Computed values

Crystal	System	Method	Remark	ε(+2/+1) above the β-Ga₂O₃ valence band maximum [eV]
V_O near the a-Al₂O₃/β-Ga₂O₃(2̄01) interface	0.7 Å into the amorphous Al2O3 from interface 2	r²SCAN	one site in one model; a metastable level in HSE06; a lower structure may be missing; the same calculation in HSE06 missed its lab check	2.92